Calculated properties

S8SnTiV2 (P2/m); BEEF-vdW (remark: doubtful: it relaxed to a cell whose proportions differ from the given one's by over 8%); formation energy per atom: -0.81 eV per atom
AsCa2Ni3 (R-3m); r²SCAN; formation energy per atom: -0.39 eV per atom
C4Ca3Co (C2/m); SevenNet-0 (machine-learned potential) (remark: doubtful: it relaxed to a cell whose proportions differ from the given one's by over 8%); formation energy per atom: -0.17 eV per atom
Fe4ReV (F-43m); PBEsol; formation energy per atom: -0.07 eV per atom